Compound  Symmetry  Method  Result
HfZrMnRh  P4mm  DFT-r2SCAN  calculated band gap with SOC 0.00 eV
Ba2PdP3  P21/c  r2SCAN+rVV10  stiffness coefficient c11 86.3 GPa; stiffness coefficient c12 40.3 GPa; stiffness coefficient c13 35.0 GPa; stiffness coefficient c22 144 GPa; stiffness coefficient c23 39.4 GPa; stiffness coefficient c33 89.5 GPa
TlCaIn2Br5  Cmc21  r2SCAN+rVV10  EFG V_zz (Tl) -10.4 ×10²¹ V/m²; Tl quadrupolar asymmetry parameter η_Q 0.30; EFG V_zz (Ca) -0.36 ×10²¹ V/m²; Ca quadrupolar asymmetry parameter η_Q 0.60; absolute value of eQV_zz/h at the calcium nucleus 0.358 MHz; highest Ca NQR frequency 0.074 MHz
Hf5Zr2N2  C2/m  DFT-r2SCAN  g(E_F) 0.86 per eV per atom
Sc2TeSe2  Immm  DFT-HSE06  calculated band-gap energy 1.33 eV
C16H8Cl2N2O2S2  P-1  r2SCAN+rVV10  stiffness coefficient c45 6.5 GPa; stiffness coefficient c46 -12.3 GPa; stiffness coefficient c56 -7.5 GPa
CaMnAs2  P4/nmm  DFT-r2SCAN  spectral reflectance R(λ) at 450 nm 34 %; spectral reflectance R(λ) at 550 nm 37 %; spectral reflectance R(λ) at 633 nm 39 %; spectral reflectance R(λ) at 650 nm 39 %
Zn8GaAl2  C2/m  DFT-r2SCAN  absolute value of eQV_zz/h at the aluminum nucleus 1.24 MHz; highest Al NQR frequency 0.360 MHz